{"compound": "4H-silicon carbide", "system": "interstitial Si, 4H polytype, charge -1, spin 1/2, about C1 symmetry, nucleus: C with 4 Si at 1.87 to 1.92 Å, 2.66 Å from the atom with the most spin", "method": "HSE06", "remark": "this charge is never the stable one", "¹³C hyperfine A-tensor eigenvalue closest to zero [MHz]": 25.9, "¹³C hyperfine principal value A2 (intermediate in magnitude) [MHz]": 26.4, "largest-magnitude principal component of the carbon-13 HFC tensor [MHz]": 36.7, "part of the ¹³C hyperfine constant a_iso due to core-electron spin polarization [MHz]": -2.68}
{"compound": "diamond (carbon)", "system": "O–vacancy defect pair (O_C–Vac_C), charge -2, spin 1, about Cs symmetry, nucleus: C with 4 C at 1.54 to 1.56 Å, 4.42 Å from the atom with the most spin, mean of 2 alike", "method": "HSE06", "¹³C hyperfine A-tensor eigenvalue closest to zero [MHz]": 12.8, "¹³C hyperfine principal value A2 (intermediate in magnitude) [MHz]": 12.9, "largest-magnitude principal component of the carbon-13 HFC tensor [MHz]": 18.4, "part of the ¹³C hyperfine constant a_iso due to core-electron spin polarization [MHz]": -1.65}